[CHGNet 0.3.0 (machine-learned potential)] ZrGe (Pnma, No. 62), (001) plane strained biaxially by -2.25%: E(ε) − E(0) = 9.464 meV atom⁻¹, average in-plane stress (tensile positive) = -4.215 GPa
[MACE-MPA-0 (machine-learned potential)] Au₂Cr (I4/mmm, No. 139), under uniaxial strain of +1.2% in the [001] direction: average volume per atom = 17.3 Å^3/atom
[PBEsol] RbZnBi (P4/nmm): elastic stiffness coefficient c44 = 7.67 GPa, Poisson's ratio (Voigt–Reuss–Hill average) = 0.274, speed of sound (longitudinal, polycrystalline) = 2.301 km s⁻¹, shear sound speed (polycrystalline) = 1.284 km s⁻¹, Debye temperature derived from elastic moduli = 133.8 K
[HSE06] Ga₂Ba₃O₆ (I4/mmm, No. 139): conduction-band effective mass = 0.39 m_e
[rVV10] C28H26Sn2 (P-1) (remark: doubtful: two programs disagree under rVV10): conduction-band effective mass = 2.42 m_e
[rVV10] SnBrI (Pnma), on the lattice of SnClI: computed minimum direct band gap = 2.186 eV
[r2SCAN] CoZrGe (Pnma, No. 62), under uniaxial strain of -1% in the [010] direction: a-axis lattice constant = 6.556 angstrom, b lattice parameter = 3.885 angstrom, cell parameter along the c axis = 7.204 angstrom, ρ_calc = 8.066 g/cm^3, avg. NN distance r_NN = 2.494 angstrom, shortest Zr nearest-neighbour distance = 2.725 angstrom
[HSE06] beta-MoSi₂ (P6₂22, No. 180), under uniaxial strain of -1.5% in the [0001] direction: computed E_gap = 0.52 eV